Computed values

the gas-phase ion-pair formation e⁻ + InCl3(thf) → InCl3⁻ + THF⁺ + e⁻, thf: tetrahydrofuran
functional: B2GP-PLYP-D3(BJ)//ωB97X-D3(BJ)
remark: not checked against measurements
thermodynamic threshold energy at 0 K: 8.14 eV

gas-phase ion-pair formation e⁻ + n-C5H12 → nPr⁺ (rearranged) + C2H5⁻ + e⁻, parent molecule: pentane
functional: B2GP-PLYP-D3(BJ)//ωB97X-D3(BJ)
remark: not checked against measurements
thermodynamic threshold energy at 0 K: 11.13 eV

gas-phase reaction e + IF7 → IF6 + F⁺ + 2e
functional: ωB97M-V//ωB97X-D3(BJ)
remark: not checked against measurements
thermodynamic threshold energy at 0 K: 18.92 eV

gas-phase dissociative ionization e⁻ + SiMe(OH)3 → SiMe(OH)2 + OH⁺ + 2 e⁻
functional: PBE0-D3(BJ)//ωB97X-D3(BJ)
remark: not checked against measurements
thermodynamic threshold energy at 0 K: 18.52 eV

the gas-phase dissociative ionization e⁻ + PCl2(NCO) → PCl2 + NCO⁺ + 2 e⁻
functional: PBE0-D3(BJ)//ωB97X-D3(BJ)
remark: not checked against measurements
thermodynamic threshold energy at 0 K: 15.25 eV

the gas-phase dissociative ionization e⁻ + HfCpCl3 → HfCl3⁺ + Cp + 2 e⁻
functional: ωB97M-V//ωB97X-D3(BJ)
remark: not checked against measurements
thermodynamic threshold energy at 0 K: 12.33 eV

gas-phase DI channel e⁻ + TeHI → 2e⁻ + TeH⁺ + I
functional: ωB97M-V//ωB97X-D3(BJ)
remark: not checked against measurements
thermodynamic threshold energy at 0 K: 10.52 eV

gas-phase dissociative ionization e⁻ + Mg(thd) → Mg + thd⁺ (rearranged) + 2 e⁻, thd: 2,2,6,6-tetramethyl-3,5-heptanedionato
functional: PBE0-D3(BJ)//ωB97X-D3(BJ)
remark: not checked against measurements
thermodynamic threshold energy at 0 K: 9.54 eV